r2SCAN meta-GGA run on CoNi3W8 (No. 221) (remark: doubtful: it includes the strain energy of another functional's geometry) finished: ΔHf = 0.83 eV atom⁻¹
PBE+D3(BJ) run on WMoS2Te2 (No. 156), +0.75% (0001) biaxial strain finished: cell length a = 3.345 angstrom, lattice parameter c = 12.92 angstrom, density ρ = 7.947 g cm⁻³, mean nearest-neighbour (NN) spacing = 2.524 angstrom, min. Mo–1NN distance = 2.426 angstrom, maximum distance from Mo to its first-shell neighbors = 2.710 angstrom
GGA-PBE run on ordered Sc0.5In0.5N (No. 166) finished: direction-averaged hole mass mh (harmonic mean) = 0.421 mₑ
GGA-PBEsol run on ordered Ge0.25Si0.75O2 (No. 5), +0.8% (001) biaxial strain finished: strain energy = -0.021 meV/atom, average in-plane normal stress (+ tensile, − compressive) = 0.390 GPa
PET-OMAD-S (machine-learned potential) run on alpha-Nb2C (No. 62), +1.5% (001) biaxial strain finished: strain energy = 7.067 meV/atom, average in-plane normal stress (+ tensile, − compressive) = 5.430 GPa
GGA-PBEsol run on CdZnSSe (No. 156), -2.25% (0001) biaxial strain, out-of-plane dimension fixed finished: strain energy = 10.31 meV/atom, average in-plane normal stress (+ tensile, − compressive) = -3.266 GPa
r2SCAN meta-GGA run on TiHf2SiO8 (No. 6) finished: cell volume per atom = 10.7 A^3/atom
GGA-PBEsol run on WO2 (P42/mnm), on the lattice of MnO2 finished: computed band gap = 0.00 eV
HSE03 run on ordered Zr0.25Ti0.75O2 (No. 65) finished: computed Eg^dir = 3.474 eV
GGA-PBEsol run on Be2GaN2Cl (No. 187) (remark: doubtful) finished: direction-averaged hole mass mh (harmonic mean) = 0.751 mₑ
r2SCAN meta-GGA run on KAsSiO (No. 160) finished: density ρ = 2.044 g cm⁻³, mean nearest-neighbour (NN) spacing = 2.033 angstrom, cell length a = 4.748 angstrom, lattice parameter c = 19.74 angstrom, average first-shell bond length around the Si site = 1.561 angstrom
GGA-PBE run on ZrWSe5 (No. 107) finished: cell length a = 6.869 angstrom, lattice parameter c = 12.22 angstrom, density ρ = 3.860 g cm⁻³, mean nearest-neighbour (NN) spacing = 2.421 angstrom, min. Zr–1NN distance = 2.516 angstrom, maximum distance from Zr to its first-shell neighbors = 2.579 angstrom
SevenNet-l3i5 (machine-learned potential) run on Zn2VAsO7 (C2/m) finished: cell volume per atom = 12.6 A^3/atom
PBE+D3(BJ) run on ordered Ba0.5Ca0.5Al4 (No. 65) finished: computed band gap = 0.00 eV
GGA-PBEsol run on Sn2Si4C5Ge (No. 156) finished: mean density of states in a window of roughly ±0.4 eV centred on EF = 0.164 states/eV per atom
DFT-LDA run on InGa2Al2N5 (No. 8) finished: ΔHf = -1.18 eV atom⁻¹